Calculated properties

Within DFT (PBEsol), a neutral gallium vacancy in AsAu2GaLi4 (R3m) (periodic cell with 32 atoms) is found to have an average outward movement of the atoms coordinating the defect site of -0.142 Å and a max. displacement of host atoms of 0.458 Å.
A neutral La vacancy in FeB-type LaSi (Pnma) (32-atom cell) was studied in r2SCAN meta-GGA, where its average outward movement of the atoms coordinating the defect site equals 0.046 Å and its max. displacement of host atoms equals 0.106 Å.
Within DFT (PBE), a neutral S vacancy (next to 3 Sn) in HfSn3S8 (R-3m) (24-atom cell) is found to have an average outward movement of the atoms coordinating the defect site of 0.061 Å and a max. displacement of host atoms of 0.543 Å.
Within DFT (PBEsol), a neutral oxygen vacancy in wurtzite MgO (P63mc) (periodic cell with 36 atoms) is found to have an average outward movement of the atoms coordinating the defect site of 0.006 Å and a max. displacement of host atoms of 0.052 Å.
A neutral oxygen vacancy in Ge2N2O (Cm) (periodic cell with 30 atoms) was studied in DFT (PBE), where its average outward movement of the atoms coordinating the defect site equals -0.265 Å and its max. displacement of host atoms equals 0.294 Å.
A neutral germanium vacancy in CdGeO6SnZn (R3) (periodic cell with 40 atoms) was studied in DFT (PBE), where its average outward movement of the atoms coordinating the defect site equals 0.544 Å and its max. displacement of host atoms equals 0.936 Å.
Within PBE+D3(BJ), a neutral selenium antisite on the tungsten site in MoSSe3W (P3m1) (biaxially strained by -2% in the (0001) plane, cell of 24 atoms) is found to have an average outward movement of the atoms coordinating the defect site of 0.070 Å and a max. displacement of host atoms of 0.154 Å.
A neutral niobium antisite on the copper site in AlCuNb2 (Pmmm) (periodic cell with 32 atoms) was studied in DFT (PBEsol), where its average outward movement of the atoms coordinating the defect site equals 0.025 Å and its max. displacement of host atoms equals 0.060 Å.
Within r2SCAN meta-GGA, a neutral titanium vacancy (site 1 of 2) in ordered Zr0.2Ti0.8N (C2/m) (periodic cell with 30 atoms) is found to have an average outward movement of the atoms coordinating the defect site of 0.089 Å and a max. displacement of host atoms of 0.149 Å.
A neutral oxygen vacancy (site 2 of 2) in Mg2O3Zn (Immm) (+1.5% equibiaxial strain in (001) ∥ cubic {110}, supercell size: 30 atoms) was studied in DFT (PBEsol), where its average outward movement of the atoms coordinating the defect site equals -0.040 Å and its max. displacement of host atoms equals 0.333 Å.
A neutral tungsten vacancy (site 2 of 2) in ordered W0.75Mo0.25 (P2/m) (periodic cell with 32 atoms) was studied in DFT (PBEsol), where its average outward movement of the atoms coordinating the defect site equals -0.018 Å and its max. displacement of host atoms equals 0.033 Å.
A neutral oxygen vacancy (site 1 of 4) in LaNb2O8Y (C2) (periodic cell with 24 atoms) was studied in r2SCAN meta-GGA, where its average outward movement of the atoms coordinating the defect site equals 0.014 Å and its max. displacement of host atoms equals 0.175 Å.